Calculated properties

- cobaltaustinite (AsCaCoHO$_5$): r2SCAN+U field gradient Vzz (As) 3.50 ×10²¹ V/m², field gradient's asymmetry (As) 0.76, quadrupole coupling size (As) 26.3 MHz, highest NQR line (As) 14.4 MHz
- AgAu$_2$CaGa in I$\bar{4}$m2: r²SCAN nearest neighbours (Au–Au) 2.71 Å, nearest neighbours (Ag–Au) 2.74 Å, nearest neighbours (Au–Ga) 2.74 Å, nearest neighbours (Ca–Au) 3.16 Å